According to HSE06 with spin–orbit coupling, electrons in the conduction band of tetragonal In2SnTe4 (I-4, no. 82) has a (S²σ/τ)_max at T = 300 K of 16 ×10¹⁰ W/(m K² s), a (S²σ/τ)_max at T = 600 K of 33 ×10¹⁰ W/(m K² s) and a (S²σ/τ)_max at T = 900 K of 47 ×10¹⁰ W/(m K² s).
At the HSE06 with spin–orbit coupling level, p-type carriers in orthorhombic SSeSi (Ima2, no. 46) shows a (S²σ/τ)_max at T = 300 K of 12 ×10¹⁰ W/(m K² s), a (S²σ/τ)_max at T = 600 K of 24 ×10¹⁰ W/(m K² s) and a (S²σ/τ)_max at T = 900 K of 31 ×10¹⁰ W/(m K² s).
According to r2SCAN with spin–orbit coupling, electrons in In3AsSe3 (Cm) (remark: The undoped crystal's own electrons and holes change the coefficient by 10 μV/K or more up to 10¹⁸ per cm³ at 600 K and up to 10¹⁸ at 900 K, and the second set's often at heavier doping and lower temperature too. Those values hang on the gap, and on giving electrons and holes the same relaxation time. r2SCAN usually makes a gap too narrow. HSE06 gives these bands a gap of 0.91 eV) has a (S²σ/τ)_max at T = 300 K of 1.3 ×10¹⁰ W/(m K² s), a (S²σ/τ)_max at T = 600 K of 3.5 ×10¹⁰ W/(m K² s) and a (S²σ/τ)_max at T = 900 K of 6.3 ×10¹⁰ W/(m K² s).
According to r2SCAN with spin–orbit coupling, electrons in the conduction band of tetragonal ordered Hg0.75Cd0.25S (I-42m, no. 121) (remark: The undoped crystal's own electrons and holes change the coefficient by 10 μV/K or more up to 10¹⁸ per cm³ at 600 K and up to 10¹⁹ at 900 K, and the second set's often at heavier doping and lower temperature too. Those values hang on the gap, and on giving electrons and holes the same relaxation time. r2SCAN usually makes a gap too narrow. HSE06 gives these bands a gap of 0.82 eV) has a (S²σ/τ)_max at T = 300 K of 0.68 ×10¹⁰ W/(m K² s), a (S²σ/τ)_max at T = 600 K of 2.1 ×10¹⁰ W/(m K² s) and a (S²σ/τ)_max at T = 900 K of 4.4 ×10¹⁰ W/(m K² s).